DFT results

crystal; space group; functional; volume per atom [Å³/atom]
tetragonal NbTi2O5; No. 123; r2SCAN+U; 13